Calculations on an ordered monolayer of the thiol C18H38S (R-SH → RS* + ½ H2, R = octadecyl) on bare WC(0001), ending in W (3.9 molecules per nm², 2 per cell) with optB88-vdW on rev-vdW-DF2 geometries (remark: not checked against measurements; noisy by about 0.05 eV) yield a work function of the unfunctionalized surface of 5.10 eV.
Calculations on the band of the C-H stretch of CH bonded to two C and Ru (the lower in wavenumber of 2 such; 3 modes per cell) at the reacting site after the step Ru(chd)(CO)3 → Ru(chd)(CO)2* + CO (chd = 1,3-cyclohexadiene) on hydroxylated α-Al2O3(0001) with a bridging OH density of 15.3 nm⁻² (1.4 nm² cell) with r²SCAN+rVV10 (remark: such values missed their lab check in r2SCAN+rVV10; the product may have lower forms) yield an intensity-weighted band center in the harmonic approximation of 3112 cm⁻¹, a Morse-estimated fundamental ν01 of 2982 cm⁻¹ and an ω_harm (D in place of H) of 2294 cm⁻¹.
Calculations on polar orthorhombic (Pca21) HfO2 with Cr on 12.5% of the cation sites and compensating vacancies on 3.12% of the O sites (stress-free, one quasi-random Hf28Cr4O62 cell, lowest unconstrained path found for polarization reversal in 32 formula units) with HSE06 on r²SCAN+rVV10 geometries (remark: the saddle is unconfirmed) yield a calculated bandgap (at the transition state) of 3.3 eV.
Calculations on a heterobilayer of parallel GaSe-type AlSe stacked on PtSe2 in the AbC AbbA configuration (sites lettered from the bottom, anions in capitals, strained to a common lattice) with DFT-LDA (remark: not checked against measurements) yield a calculated bandgap of 1.1 eV.